At the r²SCAN level, a neutral Ge vacancy defect (VGe) (10-fold site) in ordered Ta₅Ge₂.₅Si₀.₅ [F222] (32-atom host supercell) shows a mean radial shift ⟨Δr⟩ of the defect's first neighbours (negative if inward) of -0.044 Å and a greatest distance moved by any host atom of 0.074 Å.